Formula  Symmetry  Method  G-modulus [GPa]  Young's modulus E [GPa]
AcMgAgAs2  P3m1  DFT (r2SCAN)  36  91
Rb4AsBr3  P21  r2SCAN+rVV10  7  17
Ba2Ca2Cu2Ga2O6SeS  Pmma  DFT (r2SCAN)  52  132
Cu11As  P4/mmm  DFT (r2SCAN)  47  128
WCoB  Pnma  r2SCAN+rVV10  219  547
Li4CuB4  P-3m1  r2SCAN+rVV10  32  79
BaSrPdTiO6  F-43m  DFT (r2SCAN)  102  256
Ag6(TeO6)(O2)  R-3  DFT (r2SCAN)  11  30